Computed values

Crystal	Case	Functional	Remark	Result
gas-phase reaction SiCl3(Me-amd) → SiCl3 + Me-amd	Me-amd: N,N'-dimethylacetamidinato	ωB97M-V//PBE0-D3(BJ)	not checked against measurements	bond dissociation enthalpy at 298 K 428.1 kJ/mol; Gibbs energy of reaction at 298 K and 1 bar 369 kJ/mol; Gibbs energy of reaction at 500 K and 1 bar 327 kJ/mol; Gibbs energy of reaction at 700 K and 1 bar 285 kJ/mol
gas-phase reaction GaCl2(NH2) → GaCl2 + NH2	-	PBE0-D3(BJ)	not checked against measurements	bond dissociation enthalpy at 298 K 349.3 kJ/mol; reaction entropy at 298 K and 1 bar 158 J/(mol K)
the gas-phase reaction WF6(NH2Me) → WF6 + MeNH2	-	PBE0-D3(BJ)	this method missed its lab check	bond dissociation enthalpy at 298 K 60.6 kJ/mol; reaction entropy at 298 K and 1 bar 158 J/(mol K)
gas-phase reaction Zn(NMe2) → Zn + NMe2	-	ωB97M-V//PBE0-D3(BJ)	not checked against measurements	bond dissociation enthalpy at 298 K 36.3 kJ/mol; Gibbs energy of reaction at 298 K and 1 bar 2 kJ/mol; Gibbs energy of reaction at 500 K and 1 bar -20 kJ/mol; Gibbs energy of reaction at 700 K and 1 bar -42 kJ/mol
gas-phase reaction TeFCl → TeCl + F	-	CCSD(T)//PBE0-D3(BJ)	spin-orbit coupling is treated only roughly	bond dissociation enthalpy at 298 K 336.4 kJ/mol
gas-phase reaction NBr3 → NBr2 + Br	-	CCSD(T)//PBE0-D3(BJ)	not checked against measurements	bond dissociation enthalpy at 298 K 117.1 kJ/mol
the gas-phase reaction GeCl2(thf) → GeCl2 + THF	thf: tetrahydrofuran	ωB97M-V//PBE0-D3(BJ)	not checked against measurements	bond dissociation enthalpy at 298 K 78.1 kJ/mol; Gibbs energy of reaction at 298 K and 1 bar 29 kJ/mol; Gibbs energy of reaction at 500 K and 1 bar -6 kJ/mol; Gibbs energy of reaction at 700 K and 1 bar -39 kJ/mol
gas-phase reaction Ca(NEt2)2 → Ca(NEt2) + NEt2	-	r2SCAN-D4//PBE0-D3(BJ)	not checked against measurements	bond dissociation enthalpy at 298 K 265.1 kJ/mol
the gas-phase reaction YMe3 → YMe2 + Me	-	CCSD(T)//PBE0-D3(BJ)	not checked against measurements	bond dissociation enthalpy at 298 K 273.3 kJ/mol
the gas-phase reaction InMe2(SiMe3) → InMe2 + SiMe3	-	PBE0-D3(BJ)	not checked against measurements	bond dissociation enthalpy at 298 K 245.8 kJ/mol; reaction entropy at 298 K and 1 bar 158 J/(mol K)
gas-phase reaction Co(CO)3(NO) → Co(CO)3 + NO	-	r2SCAN-D4//PBE0-D3(BJ)	not checked against measurements; the functionals disagree widely; the program warned about an electronic state	bond dissociation enthalpy at 298 K 264.5 kJ/mol
gas-phase reaction ZrCl3(NMe2) → ZrCl3 + NMe2	-	ωB97M(2)//PBE0-D3(BJ)	not checked against measurements	bond dissociation enthalpy at 298 K 382.0 kJ/mol
the gas-phase reaction BCl2I → BClI + Cl	-	ωB97M-V//PBE0-D3(BJ)	not checked against measurements	bond dissociation enthalpy at 298 K 496.6 kJ/mol; Gibbs energy of reaction at 298 K and 1 bar 454 kJ/mol; Gibbs energy of reaction at 500 K and 1 bar 425 kJ/mol; Gibbs energy of reaction at 700 K and 1 bar 396 kJ/mol
gas-phase reaction CrCp(CO)2(NO) → CrCp(CO)(NO) + CO	-	CCSD(T)//PBE0-D3(BJ)	a ground state's spin is unsure; a large T1 diagnostic	bond dissociation enthalpy at 298 K 171.7 kJ/mol
the gas-phase reaction Si(vinyl)F3 → SiF3 + vinyl	-	r2SCAN-D4//PBE0-D3(BJ)	not checked against measurements	bond dissociation enthalpy at 298 K 418.8 kJ/mol
gas-phase reaction Ge(OEt)2 → Ge(OEt) + OEt	-	ωB97M-V//PBE0-D3(BJ)	not checked against measurements	bond dissociation enthalpy at 298 K 381.2 kJ/mol; Gibbs energy of reaction at 298 K and 1 bar 324 kJ/mol; Gibbs energy of reaction at 500 K and 1 bar 283 kJ/mol; Gibbs energy of reaction at 700 K and 1 bar 243 kJ/mol
gas-phase reaction SiF3(NEt2) → SiF3 + NEt2	-	PBE0-D3(BJ)	not checked against measurements	bond dissociation enthalpy at 298 K 416.5 kJ/mol; reaction entropy at 298 K and 1 bar 180 J/(mol K)
gas-phase reaction Y(dmae)3 → Y(dmae)2 + dmae	dmae: 2-dimethylaminoethoxo	ωB97M-V//PBE0-D3(BJ)	not checked against measurements; the functionals disagree widely	bond dissociation enthalpy at 298 K 549.8 kJ/mol; Gibbs energy of reaction at 298 K and 1 bar 485 kJ/mol; Gibbs energy of reaction at 500 K and 1 bar 438 kJ/mol; Gibbs energy of reaction at 700 K and 1 bar 392 kJ/mol
gas-phase reaction GaCpCl2 → GaCl2 + Cp	-	ωB97M(2)//PBE0-D3(BJ)	not checked against measurements	bond dissociation enthalpy at 298 K 267.5 kJ/mol
gas-phase reaction W(NEt2)6 → W(NEt2)5 + NEt2	-	r2SCAN-D4//PBE0-D3(BJ)	not checked against measurements	bond dissociation enthalpy at 298 K 179.2 kJ/mol
gas-phase reaction YF → Y + F	-	ωB97M-V//PBE0-D3(BJ)	not checked against measurements	bond dissociation enthalpy at 298 K 668.2 kJ/mol; Gibbs energy of reaction at 298 K and 1 bar 637 kJ/mol; Gibbs energy of reaction at 500 K and 1 bar 615 kJ/mol; Gibbs energy of reaction at 700 K and 1 bar 592 kJ/mol
gas-phase reaction Ge(tBu)Cl3 → GeCl3 + tBu	-	PBE0-D3(BJ)	-	bond dissociation enthalpy at 298 K 287.7 kJ/mol; reaction entropy at 298 K and 1 bar 210 J/(mol K)
gas-phase reaction BiMe2(CF3) → BiMe2 + CF3	-	r2SCAN-D4//PBE0-D3(BJ)	not checked against measurements	bond dissociation enthalpy at 298 K 207.0 kJ/mol
gas-phase reaction Ba(iPrCp)2 → Ba(iPrCp) + iPrCp	-	r2SCAN-D4//PBE0-D3(BJ)	not checked against measurements	bond dissociation enthalpy at 298 K 356.8 kJ/mol